## cubic Nb in #229, vacancy-assisted Cd migration, substitutional on the Nb site, paired with V_Nb
RPBE on r2SCAN geometries results
remark: not checked against measurements
migration barrier (in all three dimensions): 0.65 eV
top of the highest hop in which the guest moves (above the lowest guest-vacancy pair): 0.57 eV
solute-vacancy binding energy (positive if they attract): 0.23 eV

## cubic OsAl in #221, vacancy-assisted Ca migration, substitutional on the Os site, paired with V_Os
RPBE on r2SCAN geometries results
remark: not checked against measurements; an upper bound; activation energies built on it missed their lab check
migration barrier (in all three dimensions): 2.73 eV
top of the highest hop in which the guest moves (above the lowest guest-vacancy pair): 0.66 eV

## TaN in P-62m, Pt migration by the vacancy mechanism, on Ta's site, paired with a vacancy of Ta
PBEsol on r2SCAN geometries results
remark: not checked against measurements; activation energies built on it missed their lab check
migration barrier (along [001]): 3.66 eV
upper bound on the migration barrier (in all three dimensions): 5.36 eV
top of the highest hop in which the guest moves (above the lowest guest-vacancy pair): 3.66 eV

## diffusion of the interstitial H along the coincidence interface of tetragonal MoSi2(110) with N-terminated TiN(111), lattices matched 4:9 by surface cells, in-plane rotation 0.1°, TiN lattice strained to fit by 0.9% and 0.6%
PBEsol results
remark: the same calculation in r2SCAN missed its lab check; an idealized interface
migration barrier (along [-111]): 0.98 eV
migration barrier (in the plane, perpendicular to [-111]): 0.98 eV
migration barrier in the easiest direction minus the bulk's: 0.56 eV
migration barrier in the easiest direction minus the bulk's, plus the segregation energy: -0.76 eV

## diffusion of the pair of substitutional Cl and a vacancy on Al sites in bulk L12 Al3Sc
RPBE results
remark: not checked against measurements
migration barrier: 1.41 eV

## rhombohedral LaAlO₃, migration of the Mn interstitial, path: the lowest for long-range travel, charge +2
r2SCAN results
remark: not checked against measurements
migration barrier: 2.59 eV

## trigonal W₂C in #162, migration of the Rh interstitial
PBEsol on r2SCAN geometries results
remark: not checked against measurements
migration barrier (within the (001) plane): 1.50 eV
migration barrier (in all three dimensions): 2.69 eV
solution energy at the highest saddle (against bulk Rh): 5.52 eV

## orthorhombic TiSi₂ in #63, vacancy-assisted Mg migration, on the Si site, paired with a V_Si, axes a < c < b
r2SCAN results
remark: not checked against measurements; activation energies built on it missed their lab check
migration barrier (along [100]): 0.71 eV
upper bound on the migration barrier (within the (010) plane): 0.76 eV
upper bound on the migration barrier (in all three dimensions): 1.96 eV
top of the highest hop in which the guest moves (above the lowest guest-vacancy pair): 0.05 eV